* NbInO$_{2}$Te$_{2}$ in No. 4, uniaxially strained by +2% along [001], zero transverse strain: GGA-PBEsol mean distance to the nearest neighbour 2.265 Å, shortest distance from O to its first shell of neighbours 1.819 Å, longest distance from O to its first shell of neighbours 1.970 Å
* Hf$_{3}$Zr$_{3}$AlGe (hafnium zirconium aluminum germanide) in No. 148, using the Hf$_{3}$Zr$_{3}$AlSn cell parameters: r²SCAN mean distance to the nearest neighbour 2.841 Å, mean distance from the Ge site to its 12 nearest neighbours 3.106 Å
* LuN in Fm-3m, +1.6% biaxial strain in the (001) plane, other dimensions held: GGA-PBEsol mean distance to the nearest neighbour 2.349 Å, shortest distance from N to its first shell of neighbours 2.349 Å, longest distance from N to its first shell of neighbours 2.387 Å
* CaAl$_{2}$Ge$_{2}$ (calcium aluminum germanide) in No. 164, using the YAl$_{2}$Ge$_{2}$ cell parameters: GGA-PBEsol mean distance to the nearest neighbour 2.626 Å, mean distance from the Ca site to its 6 nearest neighbours 2.941 Å
* Sn$_{4}$PtS$_{10}$ (tin platinum sulfide) in No. 164, using the Sn$_{4}$PtSe$_{10}$ cell parameters: rev-vdW-DF2 mean distance to the nearest neighbour 2.614 Å, mean distance from the S site to its 3 nearest neighbours 2.614 Å
* indium monosulfide, ultrathin sheet: GGA-PBEsol mean distance to the nearest neighbour 2.515 Å, height between the outermost atoms 5.154 Å, lattice constant a 3.838 Å, mean distance from the S site to its 3 nearest neighbours 2.515 Å
* LiC (lithium carbide) in No. 71, uniaxially strained by +3% along [001], zero transverse strain: GGA-PBE mean distance to the nearest neighbour 1.742 Å, shortest distance from Li to its first shell of neighbours 2.225 Å, longest distance from Li to its first shell of neighbours 2.633 Å
* intermetallic NiCuAl$_{2}$ in No. 123, biaxially strained by -4.5% in the (110) plane, cell otherwise fixed: GGA-PBE mean distance to the nearest neighbour 2.414 Å, shortest distance from Cu to its first shell of neighbours 2.463 Å, longest distance from Cu to its first shell of neighbours 2.853 Å
* alpha-quartz silica, biaxially strained by +3% in the (11$\bar{2}$0) plane, cell otherwise fixed: GGA-PBE mean distance to the nearest neighbour 1.626 Å, shortest distance from O to its first shell of neighbours 1.624 Å, longest distance from O to its first shell of neighbours 1.629 Å
* Cr$_{3}$FeO$_{6}$ (chromium iron oxide) in No. 146, biaxially strained by -3% in the (0001) plane, cell otherwise fixed: GGA-PBE mean distance to the nearest neighbour 1.912 Å, shortest distance from Fe to its first shell of neighbours 1.929 Å, longest distance from Fe to its first shell of neighbours 2.108 Å
* In2GaAl2Sb5 in R3m, +1% uniaxial strain along [1-100], other dimensions held: GGA-PBE mean distance to the nearest neighbour 2.735 Å, shortest distance from Ga to its first shell of neighbours 2.696 Å, longest distance from Ga to its first shell of neighbours 2.758 Å
* ordered In$_{0.8}$Ga$_{0.2}$Sb in No. 44, uniaxially strained by +2.4% along [001], zero transverse strain: r²SCAN mean distance to the nearest neighbour 2.789 Å, shortest distance from Ga to its first shell of neighbours 2.688 Å, longest distance from Ga to its first shell of neighbours 2.741 Å